Calculated properties

Compound	Symmetry	Functional	Density-of-states mass of the holes by G0W0 [mₑ]
Zn3WN4	Pmn21	G₀W₀@r2SCAN, with spin-orbit coupling where it matters, at 300 K	1.32